O dangling bond (backed by one Si) with added CH3 near the interface of SiO2 on Si0.75Ge0.25(001) strained to Si, d_int = 5.4 Å (in a-SiO₂, from interface #1); HSE06 hybrid DFT (remark: one site in one model; the site was built around H, so may be tight; a lower structure may be missing; not checked against measurements); binding energy (bound if positive) w.r.t. the free CH₃ radical, p-type limit with EF at the VBM of Si₀.₇₅Ge₀.₂₅ 3.72 eV; binding energy (positive if bound) relative to a free CH₃ radical, Fermi level at mid-gap of Si₀.₇₅Ge₀.₂₅ 3.26 eV; ΔEb (positive if bound) relative to a free CH₃ radical for EF = E_CBM(Si₀.₇₅Ge₀.₂₅) 2.81 eV